SrCaMg2In4 (space group R-3m)
functional: r²SCAN
field gradient Vzz (Sr): -0.29 ×10²¹ V/m²
field gradient's asymmetry (Sr): 0.00
quadrupole coupling size (Sr): 2.12 MHz
highest NQR line (Sr): 0.353 MHz
field gradient Vzz (Ca): -0.74 ×10²¹ V/m²
field gradient's asymmetry (Ca): 0.00